| Crystal | Case | Method | Remark | Electron affinity [eV] |
|---|---|---|---|---|
| VReSe2S2 | 2D slab, -0.5% uniaxial strain in its plane, at right angles to a shortest lattice vector | DFT-PBEsol | doubtful | 4.3 |